Calculated properties

PBEsol gives SrAl₂ZrO₆ (No. 155) (remark: doubtful) a harmonic average of the effective mass of holes over crystal directions of 1.905 m_e. LDA gives Ga₂Al₂SbPAs₂ (No. 40) a harmonic average of the effective mass of holes over crystal directions of 0.148 m_e. r2SCAN predicts that Mg₃ScGaO₆ (No. 160) (applied [11̄00]–[0001] shear of +0.75%) has a harmonic average of the effective mass of holes over crystal directions of 1.298 m_e. PBEsol predicts that arsenic(V) oxide (As₂O₅) (No. 43) (under biaxial strain of -2.4% in the (100) plane) (remark: doubtful) has a harmonic average of the effective mass of holes over crystal directions of 3.040 m_e. LDA gives ordered Hf₀.₂₅Ti₀.₇₅O₂ (No. 10) (under biaxial strain of -1.5% in the (100) plane) a harmonic average of the effective mass of holes over crystal directions of 3.061 m_e, a strain-induced change in total energy of 4.814 meV/atom and a mean in-plane stress σ∥ (positive = tensile) of -4.732 GPa. WC predicts that yttrium tantalate (YTaO₄) (No. 4) (under biaxial strain of +2% in the (001) plane) has a harmonic average of the effective mass of holes over crystal directions of 2.377 m_e. PBE+D3(BJ) gives In₂PCl (No. 160) (remark: doubtful) a harmonic average of the effective mass of holes over crystal directions of 1.114 m_e. PBEsol gives Sr₄ZrTi₃O₁₂ (No. 47) (under biaxial strain of -0.5% in the (010) plane) a harmonic average of the effective mass of holes over crystal directions of 1.261 m_e, a strain-induced change in total energy of 0.801 meV/atom and a mean in-plane stress σ∥ (positive = tensile) of -1.809 GPa. vdW-DF-C09 predicts that ZrPtS₄ (No. 10) (under uniaxial strain of -1.5% in the [010] direction) has a harmonic average of the effective mass of holes over crystal directions of 0.522 m_e. LDA predicts that In6Al2P7As (P3m1) (on the lattice of Ga6Al2P7As) has a harmonic average of the effective mass of holes over crystal directions of 0.318 m_e. r2SCAN+D3(BJ) gives ordered AlP₀.₄As₀.₆ (No. 44) (using the Ga₅P₂As₃ cell parameters) a harmonic average of the effective mass of holes over crystal directions of 0.356 m_e. rev-vdW-DF2 predicts that ZrTi3O8 (P-4m2) (-1.2% biaxial strain in the (110) plane) (remark: doubtful) has a harmonic average of the effective mass of holes over crystal directions of 1.970 m_e. PBE gives SnGe₄SeTe₄ (No. 8) (under biaxial strain of +2% in the (010) plane) a harmonic average of the effective mass of holes over crystal directions of 0.240 m_e. RPBE gives Sc₂GaAlO₆ (No. 187) (at 16 gigapascals) a harmonic average of the effective mass of holes over crystal directions of 1.079 m_e. PBE+D3(BJ) predicts that HfPtS₄ (No. 10) (under uniaxial strain of -0.8% in the [001] direction) has a harmonic average of the effective mass of holes over crystal directions of 0.550 m_e, a strain-induced change in total energy of 0.414 meV/atom and a uniaxial stress (tension positive) of -0.728 GPa. PBEsol predicts that ordered Ge₀.₅Si₀.₅O₂ (No. 14) has a harmonic average of the effective mass of holes over crystal directions of 1.270 m_e.